Computed values

r2SCAN+U gives Ca2Ti5O9 (space group P1) a shear modulus of 84 GPa and a Young's modulus of 216 GPa.
r2SCAN meta-GGA gives KNaTiGeO5 (space group Cmme, no. 67) a density of 3.48 g/cm³, an energy above competing phases of 52 meV/atom and a cohesive energy of 5.12 eV/atom.